Formula & Symmetry & Theory & Volume [Å³ per atom] \\
\hline
tetragonal KAlTe2 & I4/mcm & HSE06 & 32.9 \\